Calculated properties

We ran rSCAN on a Na-on-Ca substitution (Na$_{\mathrm{Ca}}$) (next to 1 Bi, 8 Ca and 4 In) in tetragonal BiInCa$_4$ [P4mm, no. 99] (1 out of 16) (remark: doubtful: it includes the strain energy of another functional's geometry) and found that its energy of substitution is 0.63 eV. When an O-on-F substitution (O$_{\mathrm{F}}$) in hexagonal H$_4$PF [P6$_3$mc, no. 186] (1 out of 6) is calculated with r2SCAN, the energy of substitution is 1.93 eV. When Na4SeSO8 [F222] is calculated with PBE, the V/N is 14.0 Å³/atom. When SnHf3O8 [P3m1] is calculated with MS2 (remark: doubtful: it includes the strain energy of another functional's geometry), the formation energy is -2.89 eV/atom. We ran LDA on the hexagonal In$_2$CO (11-20) surface [P-6m2, no. 187] (7.7 Å thick film) and found that its E$_{vac}$ − E$_F$ is 5.01 eV. We ran LDA on N substituting for S in In4TeSe2S [P3m1] (1 in 4) (remark: doubtful: the moment doesn't fit the electron count, so bands are partly filled on this k-mesh) and found that its net magnetic moment of the simulation cell (spin only) is 0.885 Bohr magnetons and its largest local magnetic moment (spin contribution) is 0.185 Bohr magnetons. We ran PBEsol on a Ti-on-Zr substitution (Ti$_{\mathrm{Zr}}$) in rhombohedral WZrCO [R3m, no. 160] (1 out of 7) and found that its unit cell dimension a is 3.126 Å, its lattice parameter c is 16.16 Å, its avg. dopant–NN distance (6 neighbors) is 2.125 Å and its atomic volume change ΔΩ/Ω$_0$ is -2.118 %. When a sheet of monoclinic Pt$_3$SSe$_5$ [Cm, no. 8] (2-layer slab) is calculated with optB86b-vdW (remark: doubtful), the ionization energy is 5.23 eV.